Compound  Space group  Case  Theory  Remark  Result
diamond-cubic Ge  Fd-3m  B on Ge's site next to S on Ge's site, at the measured lattice, charge +1, C3v symmetry, local vibrational mode: the highest of 2, 2-fold degenerate  DFT-r2SCAN  -  harmonic wavenumber 612 cm-1; harmonic wavenumber (64-site cell, one k-point) 622 cm-1; harmonic wavenumber (¹⁰B in place of ¹¹B at the defect's B) 639 cm-1
4H-CSi  #186  Sc dopant on a Si site paired with a Si-on-C antisite, 4H polytype, charge +3, Cs symmetry, local vibrational mode: the 2nd highest of 3, mostly of atoms other than the defect's Si, in a phonon gap  RPBE at r2SCAN's lattice  its lab check passed, but had no case like this  harmonic wavenumber 688 cm-1
C  #227  substitutional As paired with a native C interstitial, charge -1, Cs symmetry, local vibrational mode: the highest of 5 found about its light atoms, mainly a stretch of C-C  HSE06 at r2SCAN's lattice  the defect has a further local mode, which wasn't calculated  harmonic wavenumber 1870 cm-1
α-cristobalite SiO2(101) with 4.9 single silanols per nm²  -  band of the antisymmetric C-H stretch of CH3 bonded to Si (6 modes per cell) at the reacting site before the step O-SiMe3* + AlMe3 → O-AlMe2* + SiMe4 (earlier: SiMe3(NMe2) binds at O-H and loses NMe2 as HNMe2), 1.6 nm² cell  DFT-PBEsol  such values missed their lab check in r2SCAN+rVV10  harmonic wavenumber (intensity-weighted mean) 3036 cm-1